Computed values

Task: estimate the r2SCAN result for the erbium cobalt germanide ErCoGe [Pnma, orthorhombic].
Answer: rigidity modulus 70 GPa and E 170 GPa

Task: estimate the r²SCAN+rVV10 result for the thallium antimonide TlSb [C2/m, monoclinic].
Answer: rigidity modulus 11 GPa and E 29 GPa

Q: What does r2SCAN give for the tantalum tungsten boride TaW15B16 [C2, monoclinic]?
A: The rigidity modulus is 207 GPa and the E is 521 GPa.

Q: What does r2SCAN give for NbAl3Ca3Si2O14 [P321, trigonal]?
A: The rigidity modulus is 50 GPa and the E is 132 GPa.

Task: estimate the r2SCAN result for Mn2Sb2O7 [Fd-3m].
Answer: rigidity modulus 96 GPa and E 243 GPa

Task: estimate the r²SCAN+rVV10 result for AlSb2Se2Cl4 [P-1, triclinic].
Answer: rigidity modulus 5 GPa and E 14 GPa

Task: estimate the r2SCAN result for MgBa3Si2O8 [P-3, trigonal].
Answer: rigidity modulus 55 GPa and E 140 GPa

Q: What does r2SCAN give for intermetallic Ca3Pt4Cd8 [Fm-3m, cubic]?
A: The rigidity modulus is 27 GPa and the E is 73 GPa.

Task: estimate the r2SCAN result for Y16FeW7O48 [P1].
Answer: rigidity modulus 66 GPa and E 171 GPa

Task: estimate the r²SCAN+rVV10 result for intermetallic LaPdSn [Pnma, orthorhombic].
Answer: rigidity modulus 30 GPa and E 80 GPa

Q: What does r2SCAN give for the lanthanum silver telluride La4AgTe3 [P2/c, monoclinic]?
A: The rigidity modulus is 22 GPa and the E is 58 GPa.

Q: What does r2SCAN give for In2ZnSiN4 [I-42m, tetragonal]?
A: The rigidity modulus is 79 GPa and the E is 206 GPa.